Calculated properties

[HSE06 on r2SCAN geometries] Ga-Zn-O in the amorphous phase (Ga:Zn at. ratio 1:1), Ga atom (bonded to 4 O and 1 H; to 4 O without the defect; 2.03 Å from the defect) at an O vacancy holding one H (charge +1; as H on metal; the missing O was bonded to 2 Ga and 1 Zn; nearest metals Zn at 1.9 Å, Ga at 2.1 Å, Ga at 2.2 Å, Ga at 3.2 Å and Zn at 3.2 Å) (remark: such values missed their lab check; a learned potential made the glass): NQCC C_Q for Ga-71 = 22.1 MHz
[harmonic transition-state theory on optB88-vdW//rev-vdW-DF2] the reaction CH2CNCH* → CH2CNC* + H* on Al-terminated RuAl(100) (remark: the same calculation in rev-vdW-DF2 missed its lab check on barriers; the program warned about an electronic state; the barrier may be far too high, as the path may not begin at the reactant's lowest pose): log10 of the forward rate constant in s⁻¹ at 200 °C = 0.3, log10 of the forward rate constant in s⁻¹ at 300 °C = 2.7, log10 of the forward rate constant in s⁻¹ at 400 °C = 4.4, log10 of the backward rate constant in site⁻¹ s⁻¹ at 300 °C and unit coverages = 7.5
[r²SCAN] m-HfO2, substitutional N impurity at the O site, O site in a shell of 3 Hf, mean radius 2.08 Å, charge states +2 and +1 with net moments of 1 μB and 0 μB respectively, the +1 state being metastable (remark: it has rearranged away from the named sites; one charge is never the lowest (negative U); such energies were too low in their lab check): vertical optical emission energy, conduction band to defect, charge +2 before capture = 2.03 eV
[HSE06 on r2SCAN geometries] amorphous InGaZnO4 (cooled at 3 K/ps), H that isn't a hydroxyl's at an O vacancy holding one H (charge 0; with one electron trapped on metals) (remark: not checked against measurements; a learned potential made the glass; such forms are almost never the stable ones; most sites may ionize in a larger cell): A_iso(¹H) (avg. of 6 sites) = 97 MHz, lowest ¹H A_iso among 6 sites = 5 MHz, maximum isotropic hfc constant for ¹H (6 sites) = 184 MHz, 1σ scatter of the ¹H Fermi contact coupling over 6 sites = 62 MHz
[harmonic transition-state theory on RPBE//rev-vdW-DF2] surface reaction CH3CH2CH2CH2* → CH3CH2CH2CH* + H* on the Al-terminated γ-TiAl(110) surface: log10 of the forward rate constant in s⁻¹ at 200 °C = 1.0, log10 of the forward rate constant in s⁻¹ at 300 °C = 3.0, log10 of the forward rate constant in s⁻¹ at 400 °C = 4.4, log10 of the backward rate constant in site⁻¹ s⁻¹ at 300 °C and unit coverages = 1.8
[ωB97M-V/SMD//B3LYP-D4 with no outer waters] [MoO2(C6H5O2)(OH)(H2O)] species in an aqueous medium, distorted octahedral, singlet, ligand bound by 1 phenolic O and 1 phenolic OH, protonated at coordinated phenolic O; ligand, in any protonation state: catecholate: highest occupied orbital eigenvalue εH = -8.433 eV, LUMO energy (may be a diffuse state) = 0.033 eV, implicit solvation energy = -129.3 kJ mol⁻¹, electric dipole moment = 12.68 D
[RPBE//rev-vdW-DF2] elementary step CCHCHC(CC)CC* + * → CCHCHCCC* + C2* on Ru(10-11) (remark: the barrier may be far too high, as the path may not begin at the reactant's lowest pose): activation barrier relative to the adsorbed reactant = 1.08 eV
[DD-PBE0 on HSE06 geometries] bixbyite In2O3 in Ia-3, interstitial O, charge +1, spin 1/2, about C1 symmetry, nucleus: In with 6 O at 2.08 to 2.26 Å, 2.18 Å from the atom with the most spin: ¹¹⁵In nuclear quadrupole coupling constant = 221 MHz, local spin population from Voronoi analysis = -0.002 electrons